Computed values

At the r²SCAN+rVV10 level, rhombohedral Pt4SnGe3Te4 (R3) shows a formation energy per atom of -0.49 eV atom⁻¹.
At the r²SCAN+rVV10 level, the rhombohedral thallium arsenic selenide (12-32) surface (R3m) shows a surface energy σ of 0.34 J/m2.
According to r2SCAN, the monoclinic Zn3Te2S (22-1) surface (Cc) has a surface energy σ of 0.47 J/m2.
According to r2SCAN, tetragonal Ni2(AsO4)Cl (I4_1/amd) has a crystallographic density D_x of 4.55 g/cm3, an E_compound − E_competing phases of 88 meV per atom and a cohesive energy of 4.29 eV atom⁻¹.
At the r2SCAN level, cubic Cu2ZnGe (Fm-3m) shows a formation energy per atom of 0.13 eV atom⁻¹.
At the LDA level, hexagonal InMoS2 (P-6m2) shows a formation energy per atom of -0.71 eV atom⁻¹.
According to r2SCAN, Ti2B2C (R-3m) has a resistivity ρ at 300 K of 6.6 uOhm cm.
According to r²SCANh, rhombohedral MgCdO2 (R-3m) has a computed band gap E_g of 2.90 eV.
According to r2SCAN, orthorhombic Cu2MgSiSe4 (Pmn2_1) has a modulus of rigidity (G) of 26 GPa and a Young's modulus of elasticity of 68 GPa.
At the HSE06 level, tetragonal ZrTiRu4Sn2 (P4/mmm) shows a total magnetic moment per atom of 0.00 μB/atom.
At the r2SCAN level, orthorhombic BONH2 (Pna2_1) shows a crystallographic density D_x of 2.31 g/cm3, an E_compound − E_competing phases of 19 meV per atom and a cohesive energy of 4.92 eV atom⁻¹.
At the HSE06 level, cubic La3Au3Bi4 (I-43d) shows a total magnetic moment per atom of 0.00 μB/atom.